First-principles data

Crystal; Space group; Method; Theoretical band-gap energy [eV]
Li6US6; R-3m; HSE06; 2.11